Computed values

rhombohedral Bi1 Fe2 O6 Sc1 (space group R3) was studied in r2SCAN, where its average DOS within approximately ±0.2 eV of the Fermi level equals 0.558 states/eV per atom, its spin polarisation near the Fermi level equals -28.04 % and its maximum spin magnetic moment on a single atom equals 3.827 μ_B.
Within PBEsol, rhombohedral Au4 Cd1 Ge1 La2 (space group R-3m) is found to have an average DOS within approximately ±0.2 eV of the Fermi level of 0.463 states/eV per atom.
W3MoC4 (space group Amm2) (+1.5% uniaxial strain along [100]) was studied in PBE, where its average DOS within approximately ±0.2 eV of the Fermi level equals 0.170 states/eV per atom, its strain-induced change in total energy equals 3.962 meV per atom and its uniaxial normal stress (compression negative) equals 8.630 GPa.
orthorhombic Co1 Mn1 Pd1 Pt1 (space group Pmmm) was studied in PBE (remark: not the ground state), where its average DOS within approximately ±0.2 eV of the Fermi level equals 1.124 states/eV per atom, its average vF equals 2.957 10⁵ m/s, its spin polarisation near the Fermi level equals -32.97 % and its maximum spin magnetic moment on a single atom equals 3.570 μ_B.
trigonal Li1 Se6 Ti3 (space group P-3m1) ((0001)-plane biaxial strain: +2.4%) was studied in PBE+D3(BJ), where its average DOS within approximately ±0.2 eV of the Fermi level equals 0.484 states/eV per atom, its strain-induced change in total energy equals 9.860 meV per atom and its average in-plane stress (σxx + σyy)/2 (tensile > 0) equals 3.247 GPa.
hexagonal Re1 S4 W1 (space group P-6m2) (with the lattice vectors of TaWS4) was studied in PBE+D3(BJ), where its average DOS within approximately ±0.2 eV of the Fermi level equals 0.463 states/eV per atom, its spin polarisation near the Fermi level equals 17.45 % and its maximum spin magnetic moment on a single atom equals 0.467 μ_B.
Within PW91, Hf2NbMoSi4 (space group Pmmm) is found to have an average DOS within approximately ±0.2 eV of the Fermi level of 0.634 states/eV per atom.
In the lab, Fe (Im-3m) shows an ordered moment of 2.175 μB (α, for Fe, 300 K, spin moment). Within PBE, bcc Fe is found to have an average DOS within approximately ±0.2 eV of the Fermi level of 0.965 states/eV per atom, an average vF of 3.970 10⁵ m/s, a spin polarisation near the Fermi level of 45.85 % and a maximum spin magnetic moment on a single atom of 2.200 μ_B.
Within PBE, trigonal C3 Ge2 Si4 Zr1 (space group P3m1) is found to have an average DOS within approximately ±0.2 eV of the Fermi level of 0.268 states/eV per atom.
As measured, Mn2 P1 (P-62m) has an ordered moment of 0.02 μB (hexagonal, for Mn, 4.2 K, Mn I site). Within optB86b-vdW, hexagonal Mn2 P1 (space group P-62m) is found to have an average DOS within approximately ±0.2 eV of the Fermi level of 0.914 states/eV per atom, a spin polarisation near the Fermi level of 47.56 % and a maximum spin magnetic moment on a single atom of 2.628 μ_B.
Within PBEsol, trigonal C3 Cr1 Mo1 Ta1 (space group P3m1) ((0001)-plane biaxial strain: +2%) is found to have an average DOS within approximately ±0.2 eV of the Fermi level of 0.444 states/eV per atom, a spin polarisation near the Fermi level of -7.64 % and a maximum spin magnetic moment on a single atom of 1.787 μ_B.
Within LDA, cubic Ag1 Mg1 (space group Pm-3m) is found to have an average DOS within approximately ±0.2 eV of the Fermi level of 0.266 states/eV per atom and an average vF of 13.39 10⁵ m/s.
Si2CGe (space group P3m1) (+2% biaxial strain in the (10-10) plane, other dimensions held) was studied in LDA, where its average DOS within approximately ±0.2 eV of the Fermi level equals 0.245 states/eV per atom, its strain-induced change in total energy equals 10.72 meV per atom and its average in-plane stress (σxx + σyy)/2 (tensile > 0) equals 5.679 GPa.
Within PBEsol, WRe (space group Pm-3m) (at 16 GPa) is found to have an average DOS within approximately ±0.2 eV of the Fermi level of 0.788 states/eV per atom and an average vF of 6.667 10⁵ m/s.
Within optB88-vdW, trigonal Se1 Sn1 Te1 (space group P3m1) (with the lattice vectors of PtSeTe) is found to have an average DOS within approximately ±0.2 eV of the Fermi level of 0.426 states/eV per atom and an average vF of 8.336 10⁵ m/s.
Within LAK, orthorhombic Ge2 Ni1 Ru1 (space group Pmc2_1) ((001)-plane biaxial strain: +2.4%) is found to have an average DOS within approximately ±0.2 eV of the Fermi level of 0.195 states/eV per atom.
tetragonal Nb2 Se5 (space group I4/mmm) (at 4 GPa) was studied in PBEsol, where its average DOS within approximately ±0.2 eV of the Fermi level equals 0.467 states/eV per atom.
Within PBE+D3(BJ), SbGaSe2Te (space group Cm) (-1.5% biaxial strain in the (100) plane, other dimensions held) is found to have an average DOS within approximately ±0.2 eV of the Fermi level of 0.328 states/eV per atom, a strain-induced change in total energy of 4.113 meV per atom and an average in-plane stress (σxx + σyy)/2 (tensile > 0) of -1.721 GPa.
cubic Au1 Mn1 Si1 (space group F-43m) was studied in r2SCAN, where its average DOS within approximately ±0.2 eV of the Fermi level equals 0.246 states/eV per atom, its average vF equals 9.131 10⁵ m/s, its spin polarisation near the Fermi level equals 47.08 % and its maximum spin magnetic moment on a single atom equals 4.093 μ_B.
B2 ZnAu (space group Pm-3m) was studied in LDA, where its average DOS within approximately ±0.2 eV of the Fermi level equals 0.233 states/eV per atom and its average vF equals 14.59 10⁵ m/s.
Within r2SCAN, tetragonal Al2 Cu1 Ir1 (space group P4mm) is found to have an average DOS within approximately ±0.2 eV of the Fermi level of 0.384 states/eV per atom and an average vF of 4.403 10⁵ m/s.
Within PBE+D3(BJ), monoclinic Ga1 Nb1 Te4 (space group P2/m) is found to have an average DOS within approximately ±0.2 eV of the Fermi level of 0.544 states/eV per atom.
InGa3N3As (space group P3m1) was studied in r2SCAN+rVV10, where its average DOS within approximately ±0.2 eV of the Fermi level equals 0.071 states/eV per atom.
cubic Cu1 Se1 (space group F-43m) was studied in PBE+D3(BJ), where its average DOS within approximately ±0.2 eV of the Fermi level equals 0.787 states/eV per atom, its average vF equals 5.393 10⁵ m/s and its energy relative to the Cmcm phase equals 12.55 meV per atom.
Within PBEsol, AgCu5Sn2 (space group Pm) (-2% biaxial strain in the (010) plane) (remark: doubtful) is found to have an average DOS within approximately ±0.2 eV of the Fermi level of 0.266 states/eV per atom.
orthorhombic Fe2 Mn1 Pt1 (space group Pmm2) ((100)-plane biaxial strain: +1%) was studied in r2SCAN, where its average DOS within approximately ±0.2 eV of the Fermi level equals 0.621 states/eV per atom, its spin polarisation near the Fermi level equals -53.79 % and its maximum spin magnetic moment on a single atom equals 3.721 μ_B.
hexagonal Cr1 N1 (space group P6_3/mmc) was studied in PBEsol, where its average DOS within approximately ±0.2 eV of the Fermi level equals 0.715 states/eV per atom and its average vF equals 3.605 10⁵ m/s.
hexagonal Bi1 Ga1 I1 In1 (space group P6_3mc) was studied in r2SCAN+D3(BJ) (remark: doubtful), where its average DOS within approximately ±0.2 eV of the Fermi level equals 0.053 states/eV per atom.
rhombohedral C5 Hf3 Zr2 (space group R-3m) ([0001]–[1-100] shear strain: +5.4%) was studied in revPBE, where its average DOS within approximately ±0.2 eV of the Fermi level equals 0.137 states/eV per atom.
La2AlRuO6 (space group R-3) was studied in PBEsol (remark: doubtful: the average over energy may be far from the value at the Fermi level itself, and can even change the other way), where its average DOS within approximately ±0.2 eV of the Fermi level equals 0.490 states/eV per atom.
Within PBE, hexagonal C2 Ti1 W1 (space group P-6m2) is found to have an average DOS within approximately ±0.2 eV of the Fermi level of 0.375 states/eV per atom and an average vF of 6.021 10⁵ m/s.
tetragonal Al2 Mn1 Ni3 (space group P4/mmm) (-0.75% strain applied along the [100] axis) was studied in PBEsol, where its average DOS within approximately ±0.2 eV of the Fermi level equals 0.541 states/eV per atom, its spin polarisation near the Fermi level equals -20.67 %, its maximum spin magnetic moment on a single atom equals 3.416 μ_B, its strain-induced change in total energy equals 0.134 meV per atom and its uniaxial normal stress (compression negative) equals -0.570 GPa.